Crystal & Symmetry & Case & Method & Remark & Result \\
\hline
ordered Ge$_{0.5}$Si$_{0.5}$O$_2$ & Cmmm & - & HSE06+BSE & - & refractive index at 589 nm including excitonic effects 1.881 \\
In$_3$AlN$_3$Sb & Cm & - & PET-MAD-S 1.6 (machine-learned potential) & - & volume 17.7 Å^3/atom \\
L12 TiIr$_3$ & - & +1% biaxial strain in the (001) plane & r2SCAN meta-GGA & - & lowest q = 0 optical phonon frequency ν$_{opt}$ (minus sign if imaginary) 125.0 cm^-1 \\
YGa$_4$BN$_6$ & P3m1 & - & DD-PBE0 & - & theoretical energy gap 2.82 eV \\
MgPbF$_6$ & R$\bar{3}$ & - & RPA@r²SCAN & - & formation energy from the elements -2.64 eV atom⁻¹ \\
gamma-phosphorus(V) nitride & - & at 8 GPa & r2SCAN meta-GGA & - & lowest q = 0 optical phonon frequency ν$_{opt}$ (minus sign if imaginary) 275.6 cm^-1; directionally averaged lattice thermal conductivity κ$_L$ at 300 K 110.1 W/m·K; average κ$_L$ at 300 K (isotopically pure) 110.4 W/m·K \\
ScTiRh & P-62m & - & DFT (PBEsol) & doubtful & resistivity ρ at 300 K 147.8 micro-ohm cm \\
CaH$_4$S$_2$Br$_2$ & C2/m & - & vdW-DF-cx & - & orientationally averaged effective hole mass (harmonic average) 1.155 m0 \\
Pd3Si2 & R-3m & - & r2SCAN meta-GGA & - & lowest q = 0 optical phonon frequency ν$_{opt}$ (minus sign if imaginary) 60.46 cm^-1 \\
BaSrAuGa & R3m & - & r2SCAN meta-GGA & - & DOS within ~0.2 eV of E$_F$ 0.761 states/eV per atom; mean magnitude of the group velocity on the Fermi surface 2.770 10⁵ m/s; ħω_p (directional average) 2.359 eV; intraband plasma energy for polarisation parallel to the basal plane 2.528 eV; unscreened plasma frequency along c 1.979 eV; direction-averaged ρλ 39.25 10⁻¹⁶ Ω m² \\
Sr$_2$SnSe$_3$ & P$\bar{3}$m1 & - & DFT-LDA & - & orientationally averaged effective hole mass (harmonic average) 0.398 m0 \\
Fr$_2$CuAgO$_4$ & Amm2 & +2% uniaxial strain along [100] & HSE06 hybrid DFT & - & theoretical energy gap 2.78 eV \\
Ag3VTe4 & P-43m & - & r2SCAN meta-GGA & - & theoretical energy gap 0.63 eV \\
Sr2AuSb & Fm-3m & - & DFT-LDA & - & formation energy from the elements -0.95 eV atom⁻¹ \\
TaPd$_2$Al & P4/mmm & -1% biaxial strain in the (001) plane & HSE06 hybrid DFT & - & DOS within ~0.2 eV of E$_F$ 0.463 states/eV per atom; mean magnitude of the group velocity on the Fermi surface 6.520 10⁵ m/s; E$_{strain}$ 2.947 meV atom⁻¹; average in-plane normal stress (+ tensile, − compressive) -2.690 GPa \\
HfMo3S6Te2 & P3m1 & - & rVV10 & - & formation energy from the elements -0.84 eV atom⁻¹ \\